Q: What does DFT-LDA give for S replacing N (site 1 of 2) in BN (boron nitride) (P-6m2) (1 out of 18) (remark: doubtful: it includes the strain energy of another functional's geometry)?
A: The substitutional energy is 7.25 eV.

Q: What does DFT-LDA give for Y replacing Zr in monoclinic zirconium dioxide (1 out of 8) (remark: doubtful: it includes the strain energy of another functional's geometry)?
A: The substitutional energy is 2.45 eV.

Task: estimate the r²SCAN result for P substituting for Se (next to 3 Pt) in TaPtSe4 (P-3m1) (1 in 16) (remark: doubtful: it includes the strain energy of another functional's geometry).
Answer: substitutional energy 0.85 eV

Task: estimate the r²SCAN result for Sb substituting for Mg (site 2 of 2) in Mg3Zn2O5 (R-3m) (1 in 12) (remark: doubtful: it includes the strain energy of another functional's geometry).
Answer: substitutional energy 8.68 eV

Task: estimate the PET-OMat-S (machine-learned potential) result for Ge replacing P (site 8 of 8) in In3Al5P8 (Cm) (1 out of 16).
Answer: substitutional energy 1.77 eV

Task: estimate the GGA-PBE result for Ti replacing Sc (site 3 of 3) in ScAlN2 (Cm) (1 out of 6).
Answer: substitutional energy 1.19 eV

Q: What does rVV10 give for N substituting for Se (site 1 of 2) in Mo2S2SeTe (P3m1) (1 in 6)?
A: The substitutional energy is 1.14 eV.

Task: estimate the GGA-PBEsol result for N replacing C (5-fold site) in rhombohedral aluminium carbide (1 out of 12) (remark: doubtful: it includes the strain energy of another functional's geometry).
Answer: substitutional energy -1.68 eV

Q: What does GGA-PBE give for Cd substituting for Ga in AgGaTe2 (I-42d) (1 in 8) (remark: doubtful: it includes the strain energy of another functional's geometry)?
A: The substitutional energy is 0.40 eV.

Task: estimate the GGA-PBE result for Ge replacing Al in GaAlN2 (Pmc21) (1 out of 8).
Answer: substitutional energy 4.34 eV

Task: estimate the r²SCAN result for B substituting for N (next to 2 Hf and 4 Zr) in Hf3ZrN4 (P4/mmm) (1 in 16) (remark: doubtful).
Answer: substitutional energy 2.19 eV

Q: What does PET-OMAD-S (machine-learned potential) give for P replacing S (next to 3 Ti) in TiMoS4 (P-6m2) (1 out of 16) (remark: doubtful: it includes the strain energy of another functional's geometry)?
A: The substitutional energy is 2.23 eV.

Task: estimate the r²SCAN+rVV10 result for Se substituting for Cl in LiCl (Immm) (under +1.5% of biaxial strain in the (110) plane, 1 in 27).
Answer: substitutional energy 3.65 eV

Q: What does GGA-PBE give for P replacing Te (next to 3 Ag and 1 As) in AgCuAs2Te2 (Pmn21) (1 out of 8)?
A: The substitutional energy is 0.38 eV.

Task: estimate the r²SCAN+rVV10 result for Sc substituting for Mo in 2H-MoS2 (P63/mmc) (under +0.75% of biaxial strain in the (0001) plane, 1 in 8) (remark: doubtful).
Answer: substitutional energy 0.64 eV

Task: estimate the r²SCAN result for B replacing C in Hf2CN (P-1) (1 out of 8).
Answer: substitutional energy 0.94 eV